First-principles data

formula	symmetry	system	theory	remark	result
α-quartz silica	-	defect pair of a substitutional C impurity at the O site and a substitutional F impurity at the O site, overall spin moment 0 μB when the defect charge is +3, 1 μB when it is +2	HISS	one charge is never the lowest (negative U); the pair isn't bound at some charges; an unsure charge correction; such values missed their lab check	reorganisation energy λ for q = +3, starting at the q = +2 equilibrium geometry 1.68 eV; Huang–Rhys factor on the q = +3 potential energy surface, starting from the q = +2 structure 27; effective vibrational energy ħΩ of the charge +3 state along the +3/+2 configuration coordinate 55 meV; reorganisation energy λ for q = +2, starting at the q = +3 equilibrium geometry 1.68 eV; Huang–Rhys factor on the q = +2 potential energy surface, starting from the q = +3 structure 27; effective vibrational energy ħΩ of the charge +2 state along the +3/+2 configuration coordinate 55 meV
diamond cubic silicon	Fd-3m	substitutional Nb atom	hybrid DFT (HSE06)	-	E_rel (h⁺ capture at q = -1) 0.11 eV; mean energy of the phonons coupled to hole capture by a centre of charge -1 39 meV; lower bound to the Huang-Rhys S factor for hole capture at a centre in charge state -1 2.8; classical barrier for nonradiative hole capture in charge state -1 0.73 eV; luminescence band maximum for radiative capture of a hole by the defect with charge -1 0.57 eV
sapphire (alumina)	-	defect pair of a substitutional N impurity at the O site and an O monovacancy, overall spin moment 1 μB when the defect charge is 0, 0 μB when it is -1	DD-r2SCAN	such values missed their lab check	reorganisation energy λ for q = 0, starting at the q = -1 equilibrium geometry 1.72 eV; Huang–Rhys factor on the q = 0 potential energy surface, starting from the q = -1 structure 28; effective vibrational energy ħΩ of the charge 0 state along the 0/-1 configuration coordinate 54 meV; reorganisation energy λ for q = -1, starting at the q = 0 equilibrium geometry 1.64 eV; Huang–Rhys factor on the q = -1 potential energy surface, starting from the q = 0 structure 28; effective vibrational energy ħΩ of the charge -1 state along the 0/-1 configuration coordinate 52 meV
4H-silicon carbide	P63mc	defect pair of a substitutional B impurity at the C site and the H interstitial, at a cubic (k) C lattice site, total spin moment 1 μB in the -1 charge state and 0 μB in the -2 charge state	DFT (r2SCAN)	one charge is never the lowest (negative U); the pair isn't bound at some charges; from an extrapolated curve; such values missed their lab check	reorganisation energy λ for q = -2, starting at the q = -1 equilibrium geometry 1.71 eV